Simulation summary

When Ge<sub>4</sub>Te<sub>3</sub>Se (P2/c, No. 13) is calculated with HSE06, the minimum vertical separation between the two lowest conduction bands near the CBM (HSE06, up to 5 eV) is 0.01 eV, the heavier-carrier mean m* from HSE06 is 0.13 m_e and the HSE06-calculated contrast of electron vs. hole directions is 9.6.
When Hf<sub>3</sub>O<sub>2</sub>S<sub>4</sub> (C2/m, No. 12) (carriers: electrons) is calculated with HSE06, the minimum vertical separation between the two lowest conduction bands near the CBM (HSE06, up to 5 eV) is 0.63 eV and the limited electron m*<sub>DOS</sub> (HSE06) is 0.59 m_e.
When HgGa<sub>2</sub>Si<sub>2</sub>Se<sub>2</sub> (R-3m, No. 166) is calculated with HSE06, the minimum vertical separation between the two lowest conduction bands near the CBM (HSE06, up to 5 eV) is 0.31 eV and the limited electron m*<sub>DOS</sub> (HSE06) is 0.35 m_e.
We ran HSE06 on PtGeIrAsS<sub>2</sub> (Pca2<sub>1</sub>, No. 29) and found that its minimum vertical separation between the two lowest conduction bands near the CBM (HSE06, up to 5 eV) is 0.16 eV.